{"compound": "Mo(110) with adsorbed cyclo-CH(CH2CH3)CH2CH2CH2CH2", "method": "detailed balance with unit sticking on rev-vdW-DF2", "remark": "this method missed its lab check on binding energies", "log₁₀ of the desorption rate coefficient in s⁻¹ at 200 °C": 8.5, "log₁₀ of the desorption rate coefficient in s⁻¹ at 300 °C": 9.9, "log₁₀ of the desorption rate coefficient in s⁻¹ at 400 °C": 10.9}
{"compound": "adsorbed CH3CH2NHCH3 on Ru(0001)", "method": "detailed balance with unit sticking on optB88-vdW//rev-vdW-DF2", "remark": "the same calculation in rev-vdW-DF2 missed its lab check on binding energies", "log₁₀ of the desorption rate coefficient in s⁻¹ at 200 °C": 2.5, "log₁₀ of the desorption rate coefficient in s⁻¹ at 300 °C": 5.1, "log₁₀ of the desorption rate coefficient in s⁻¹ at 400 °C": 6.9}